Simulation summary

At the r2SCAN+rVV10 level, InGeSe3 (P-31m) (at T = 300 K) shows a 50% thermal conductivity accumulation frequency at 100 nm grain size of 43 1/cm and a 90% thermal conductivity accumulation frequency at 100 nm grain size of 84 1/cm.